Calculations on an O vacancy with added H near the interface of amorphous HfO2 on amorphous Al2O3 (5.0 Å into the amorphous Al2O3 from interface 1) with HISS (remark: one site in one model; the defect moves or rebonds away from this site; an unsure charge correction; a lower structure may be missing; the passivant doesn't stay bonded at the defect; includes a wider rearrangement of the stack; its depth differs with its charge; not checked against measurements) yield an energy change on passivation, atoms exchanged with H<sub>2</sub> molecules, Fermi level at midgap of amorphous HfO<sub>2</sub> (negative if exothermic) of -0.44 eV.